Calculated properties

amorphous Al40.5Y36Si13.5Ta10 oxide was studied in DFT (r2SCAN) (remark: a learned potential made the glass), where its formation energy per atom equals -3.33 eV per atom. Ge11.5As24Se23.2S41.3 glass was studied in r2SCAN+D3 (remark: a learned potential made the glass), where its formation energy per atom equals -0.121 eV per atom.